Simulation summary

r2SCAN+rVV10 run on Ca4In2O in I41/amd finished: density of states within about 0.4 eV of the Fermi level = 0.286 states/eV per atom
MS1 run on Ti in P6/mmm finished: density of states within about 0.4 eV of the Fermi level = 1.018 states/eV per atom